compound; symmetry; functional; remark; result
tetragonal FeCoAl2; P4/mmm; r²SCAN; -; "imaginary part of the dielectric constant due to interband transitions at 0.5 eV 16; imaginary part of the dielectric constant due to interband transitions at 0.75 eV 18; imaginary part of the dielectric constant due to interband transitions at 1 eV 26; imaginary part of the dielectric constant due to interband transitions at 1.25 eV 36; imaginary part of the dielectric constant due to interband transitions at 1.5 eV 30; imaginary part of the dielectric constant due to interband transitions at 2 eV 21"
orthorhombic YSc5Cu6; Immm; r²SCAN; -; "⟨V_Bader⟩(Y) 15.9 Å3; ⟨V_Bader⟩(Sc) 11.8 Å3; ⟨V_Bader⟩(Cu) 22.7 Å3"
trigonal SrMgPd2Ge2; P-3m1; r²SCAN; -; "free-carrier plasma frequency 5.22 eV; RMS Fermi velocity 7.33 ×10⁵ m/s; λ × ρ0 13.7 ×10⁻¹⁶ Ω m²; ωp,min 2.51 eV; largest principal value of ωp 6.14 eV; ρ × λ (best axis) 10.2 ×10⁻¹⁶ Ω m²"
tetragonal Zr4IrPt; P4/mcc; r²SCAN; -; "L* 80; a* coordinate in CIELAB color space 2; b* 5; CIELAB chroma C* 5"
FeSiO3; Pbca; HSE06; -; calculated band gap 3.2 eV
rhombohedral Sc3IrO; R-3c; r²SCAN; metallic, and in good metals electrons carry most of the heat; "B/G ratio 2.64; compressional wave velocity 5.32 km s⁻¹; transverse elastic wave velocity vt 2.67 km s⁻¹; Debye velocity 3.00 km s⁻¹; θD 353 K; κL,min 0.93 W/m·K"
trigonal CsRbNaBi; P-3m1; r2SCAN+rVV10; -; "⟨V_Bader⟩(Cs) 44.3 Å3; ⟨V_Bader⟩(Rb) 34.6 Å3; ⟨V_Bader⟩(Na) 15.1 Å3; ⟨V_Bader⟩(Bi) 81.0 Å3"
rhombohedral Cs2RaZn3F12; R-3m; r²SCAN; -; "occupation n_5p per Cs atom 6.0; Cs 5p-band center vs. EF (occupied states) -5.04 eV; occupation n_3d per Zn atom 9.7; Zn 3d-band center vs. EF (occupied states) -4.36 eV; occupation n_2p per F atom 5.7; F 2p-band center vs. EF (occupied states) -2.12 eV"